## Mg6NPBi2 in No. 225
GAM results
enthalpy of formation: -0.05 eV atom⁻¹

## SrCu5 in No. 216
GGA-PBEsol results
enthalpy of formation: 0.08 eV atom⁻¹